1. the aqueous cleavage of the Si-N bond of Si(CH3)2(NH2)-NHSiH3 (a cluster model of SiCN) by H2F3⁻, 3 further explicit waters, etchant at 1 mol/L, associative path: ωB97M-V/SMD//B3LYP-D4 (remark: this method missed its lab check; in ωB97M-V/SMD it lies below a neighboring minimum, so is no barrier from that side) Gibbs energy of the fourth transition state relative to the separated reactants (Si-N breaks, 25 °C) -24.3 kJ/mol
2. HO$_2$⁻ cleavage of the Si–N bond in Si(NH$_2$)(OH)$_2$–N(SiH$_3$)$_2$ (Si3N4 cluster model) in aqueous solution, without O–O bond scission, 3 further explicit waters, etchant at 1 mol/L, associative path: ωB97M-V/C-PCM//B3LYP-D4 (remark: this method missed its lab check; in ωB97M-V/SMD it lies below a neighboring minimum, so is no barrier from that side) Gibbs energy of the fourth transition state relative to the separated reactants (H transfer, 25 °C) 42.3 kJ/mol
3. HF-mediated Si–N bond cleavage in the SiF$_3$-N(SiH$_3$)$_2$ cluster model of SiN_x in water, 1 further explicit water, etchant at 1 mol/L, associative path: r²SCAN-D4/SMD//B3LYP-D4 (remark: this method missed its lab check; no saddle was found, so a constrained structure stands in for it) Gibbs energy of the fourth transition state relative to the separated reactants (Si-N breaks, 25 °C) -3.5 kJ/mol
4. aqueous-phase HF$_2$⁻ attack cleaving the Ge–N linkage of the GeF$_3$-NH$_2$ cluster representing an oxidized germanium nitride surface, 3 further explicit waters, etchant at 1 mol/L, associative path: PBE0-D3(BJ)/SMD//B3LYP-D4 (remark: this method missed its lab check) Gibbs energy of the fourth transition state relative to the separated reactants (Ge-F forms and H transfer, 25 °C) -29.6 kJ/mol, Gibbs energy of the fourth intermediate relative to the separated reactants (adduct, 25 °C) -91.0 kJ/mol, Gibbs energy of the fifth transition state relative to the separated reactants (Ge-N breaks, 25 °C) -22.5 kJ/mol, Gibbs energy of the product complex relative to the separated reactants (25 °C) -108.4 kJ/mol
5. aqueous reaction SiF$_3$-N(SiH$_3$)$_2$ + F⁻ (Si–N cleavage, SiN_x cluster model), 1 further explicit water, etchant at 1 mol/L, associative path: PBE0-D3(BJ)/SMD//B3LYP-D4 (remark: this method missed its lab check; with so few waters the separated reactants lie too high, so the etchant seems too reactive) Gibbs energy of the fourth transition state relative to the separated reactants (Si-N breaks, 25 °C) -53.7 kJ/mol, Gibbs energy of the product complex relative to the separated reactants (25 °C) -86.1 kJ/mol
6. OH⁻-induced splitting of the Si–N bond of the water-solvated silicon nitride cluster Si(NH$_2$)$_2$(OH)-NHSiH$_3$, 6 further explicit waters, etchant at 1 mol/L, associative path: ωB97M-V/C-PCM//B3LYP-D4 (remark: this method missed its lab check) Gibbs energy of the fourth transition state relative to the separated reactants (H transfer, 25 °C) 43.6 kJ/mol, Gibbs energy of the fourth intermediate relative to the separated reactants (adduct, 25 °C) 38.6 kJ/mol, Gibbs energy of the fifth transition state relative to the separated reactants (Si-N breaks and H transfer, 25 °C) 41.9 kJ/mol, Gibbs energy of the product complex relative to the separated reactants (25 °C) -27.0 kJ/mol
7. HF$_2$⁻-induced splitting of SiH$_2$(GeH$_3$)-GeH$_3$ (SiGe model cluster) at its Si–Ge bond under aqueous conditions, 6 further explicit waters, etchant at 1 mol/L, associative path: ωB97M-V/SMD//B3LYP-D4 (remark: this method missed its lab check; in ωB97M-V/SMD it lies below a neighboring minimum, so is no barrier from that side) Gibbs energy of the fourth transition state relative to the separated reactants (H transfer, 25 °C) 65.7 kJ/mol
8. the aqueous cleavage of the Ge-N bond of GeF3-NH2 (a cluster model of the oxidised surface of a nitride of Ge) by HF with H3O⁺, 3 further explicit waters, etchant at 1 mol/L, its parts already together, associative path: ωB97M-V/SMD//B3LYP-D4 (remark: this method missed its lab check) Gibbs energy of the fourth transition state relative to the separated reactants (Ge-N breaks and H transfer, 25 °C) 4.7 kJ/mol, Gibbs energy of the product complex relative to the separated reactants (25 °C) -118.9 kJ/mol
9. hydrolysis of the Si–N bond in the silicon nitride cluster model Si(NH$_2$)$_2$(OH)-NHSiH$_3$ by water in aqueous solution, 2 further explicit waters, in pure water, associative path: ωB97M-V/C-PCM//B3LYP-D4 (remark: this method missed its lab check) Gibbs energy of the fourth transition state relative to the separated reactants (Si-N breaks, 25 °C) 48.9 kJ/mol, Gibbs energy of the product complex relative to the separated reactants (25 °C) -27.0 kJ/mol
10. the aqueous cleavage of the Si-N bond of Si(NH2)2(OH)-NHSiH3 (a cluster model of silicon nitride) by water (helped by H2SO4), 3 further explicit waters, etchant at 1 mol/L, its parts already together, associative path: LC-ωPBE-D3(BJ)/SMD//B3LYP-D4 (remark: this method missed its lab check) Gibbs energy of the fourth transition state relative to the separated reactants (H transfer, 25 °C) -65.9 kJ/mol, Gibbs energy of the fourth intermediate relative to the separated reactants (adduct, 25 °C) -62.6 kJ/mol